| compound | case | theory | remark | binding energy (positive if bound) relative to interstitial H 5.3 Å into the amorphous HfO2 (Fermi level at the CBM of monolayer WSe2) [eV] |
|---|---|---|---|---|
| an O vacancy with added H near the interface of amorphous HfO2 on monolayer WSe2 | 2.0 Å into the amorphous HfO2 from interface 1 | HSE06+D3(BJ) | one site in one model; the defect moves or rebonds away from this site; includes a wider rearrangement of the stack; a lower structure may be missing; not checked against measurements | 1.74 |